Calculated properties

| compound | case | functional | remark | ω_harm of the guest (highest mode, fixed host) [cm^-1] | harmonic wavenumber ν̃ of the 2nd highest guest mode in a rigid glass matrix [cm^-1] |
|---|---|---|---|---|---|
| SiO2 glass of ordinary density modelled by the bond-switching method | one He atom, single-cell bottleneck in a ring containing 7 silicon and 7 oxygen atoms, center-to-nearest-atom distance 2.42 Å in the pristine glass, closest approach 2.46 Å between He and O, evaluated at the transition state | r²SCAN+rVV10 | the glass is a bond-switching model | 330 | 250 |